Calculated properties

[r2SCAN shifted to the HSE06 gap] PaGeO4Cl (space group C2/m, #12): refractive index in the long-wavelength limit = 1.97, clamped-ion dielectric permittivity ε(∞) = 3.89, real refractive index (589 nm) = 2.02, birefringence in the long-wavelength limit = 0.110, birefringence at 589 nm = 0.127, reciprocal dispersive power = 25
[r2SCAN] YScMo2C3 (space group Cm): C46 = 9.1 GPa
[r2SCAN] Ba2AgAl7 (space group P-4m2, #115): electric field gradient V_zz at Ba = -2.91 ×10²¹ V/m², quadrupole asymmetry parameter for barium = 0.80, modulus of the barium nuclear quadrupole coupling e²Qq/h = 16.6 MHz, highest Ba NQR frequency = 9.14 MHz, electric field gradient V_zz at Ag = -3.03 ×10²¹ V/m², quadrupole asymmetry parameter for silver = 0.00
[HSE06] Ag2Ti4O9 (space group C2/m, #12): theoretical smallest valence-to-conduction band separation at the same k-point = 3.19 eV, theoretical electronic band gap E_g with SOC included = 3.15 eV
[r2SCAN] Y3Co2Si2 (space group Pbcm): magnetic moment = 0.00 μB per atom
[r2SCAN] chervetite (lead(II) pyrovanadate): electron effective mass m_n* (density of states) = 6.4 m_e, electron effective density of states (Nc) at 300 K = 4.1e+20 per cm³, energy separation between the two lowest conduction bands = 0.00 eV, hole mass = 4.1 m_e, density of states effective mass of holes = 6.1 m_e, N_v at 300 K = 3.8e+20 per cm³
[r2SCAN] AgIn2GaSn (space group P4/nmm, #129): Drude plasma frequency = 7.07 eV, root-mean-square Fermi velocity = 10.7 ×10⁵ m/s, bulk resistivity × electron mean free path = 11.0 ×10⁻¹⁶ Ω m², smallest intraband plasma frequency = 5.23 eV, largest principal value of ω_p = 7.84 eV, ρλ along the most favorable axis = 9.18 ×10⁻¹⁶ Ω m²
[r2SCAN] Y2Pt4Ga3Ge (space group P-4m2, #115): L* value = 80, a* coordinate in CIELAB color space = -2, colour coordinate b* = 14, CIELAB chroma C* = 14
[r2SCAN] Mg4MnB10 (space group P6/mmm, #191): volume = 9.2 Å³ per atom
[r2SCAN] La2YGe2 (space group P4/mbm, #127): C11 = 117 GPa, C12 = 34.4 GPa, C13 = 39.2 GPa, C33 = 106 GPa, C44 = 34.4 GPa, C66 = 46.2 GPa
[r2SCAN] K2MgMo2O8·2H2O (space group P-1, #2): valence-band separation E_v1 − E_v2 = 0.05 eV
[r2SCAN] Hf6In2Al (space group P-62m, #189): avg. Bader charge (Hf) = 0.73 e, avg. Bader charge (In) = -1.43 e, avg. Bader charge (Al) = -1.50 e
[r2SCAN] Ta4VRu3 (space group P4/mmm, #123): ε″ (interband, 0.5 eV) = 56, ε″ (interband, 0.75 eV) = 48, ε″ (interband, 1 eV) = 42, ε″ (interband, 1.25 eV) = 39, ε″ (interband, 1.5 eV) = 36, ε″ (interband, 2 eV) = 35
[r2SCAN+rVV10] CeCuBr6 (space group C2/m, #12): E_hull = 65 meV/atom, E_coh = 3.36 eV/atom, crystallographic density D_x = 4.51 g/cm³
[r2SCAN] GeIrO4 (space group Cmmm): abs(m_spin) on Ir (SOC) = 0.28 μ_B
[r2SCAN] La3Ir2Pd2Ge4 (space group Immm, #71): n(La 5d) per atom summed over filled states = 2.0, lanthanum 5d band centre (filled states only, Fermi level at zero) = -2.63 eV, n(La 4f) per atom summed over filled states = 0.2, lanthanum 4f band centre (filled states only, Fermi level at zero) = -1.93 eV, n(Ir 5d) per atom summed over filled states = 8.0, iridium 5d band centre (filled states only, Fermi level at zero) = -3.20 eV
[r2SCAN] Sr3Au3Zn2 (space group Cmcm, #63): average atomic basin volume of strontium from Bader analysis = 20.5 Å3, average atomic basin volume of gold from Bader analysis = 33.8 Å3, average atomic basin volume of zinc from Bader analysis = 19.8 Å3
[r2SCAN] NbCo2Ir (space group Cmcm, #63): abs(m_spin) on Co (SOC) = 1.38 μ_B
[r2SCAN] RbPuO3Cl (space group P2_1/m, #11): valence-band separation E_v1 − E_v2 within the VBM spin channel = 0.14 eV
[r2SCAN] RbTlZnF6 (space group P312, #149): ab-plane effective electron mass = 0.78 m_e, electron effective mass along c = 1.2 m_e
[r2SCAN] Fe2Co4Ga2C (space group I4/mmm): maximum spin moment within an atomic sphere = 2.60 μ_B
[r2SCAN] Ru5GaAl6 (space group Immm, #71): n(Ru 4d) per atom summed over filled states = 7.7, ruthenium 4d band centre (filled states only, Fermi level at zero) = -2.52 eV, n(Ga 4s) per atom summed over filled states = 1.0, gallium 4s band centre (filled states only, Fermi level at zero) = -7.48 eV, n(Ga 4p) per atom summed over filled states = 2.2, gallium 4p band centre (filled states only, Fermi level at zero) = -4.72 eV
[r2SCAN] Ti3NbIn2 (space group Cmmm, #65): ε″ (interband, 3 eV) = 16, ε″ (interband, 5 eV) = 12
[r2SCAN shifted to the HSE06 gap] BiMgGaS4 (space group Imma, #74): refractive index in the long-wavelength limit = 2.79, clamped-ion dielectric permittivity ε(∞) = 7.81, real refractive index (589 nm) = 3.23, birefringence in the long-wavelength limit = 0.109, birefringence at 589 nm = 0.169, direct-transition absorption onset at α = 1 × 10⁴ cm⁻¹ = 1.96 eV